DFT results

HSE06 hybrid DFT gives tetragonal BaTiO3 (P4mm) ([100]–[001] shear strain: +5.4%) a threshold energy for strong absorption (10 per micrometer) of 4.611 eV, a reflectivity R(λ = 589 nm) of 13.96 %, a refractive index at 589 nm of 2.193, an imaginary refractive index (589 nm) of 0.000, a refractive index at 193 nm of 2.088 and an imaginary refractive index (193 nm) of 1.566. In experiments on unstrained BaTiO3 (P4mm), the refractive index is 2.4 (average index). TASK predicts that monoclinic HfZrPtS3Se3 (Cm) has a threshold energy for strong absorption (10 per micrometer) of 1.798 eV, a reflectivity R(λ = 589 nm) of 34.61 %, a refractive index at 589 nm of 3.627, a refractive index at 193 nm of 2.099 and an imaginary refractive index (193 nm) of 1.785.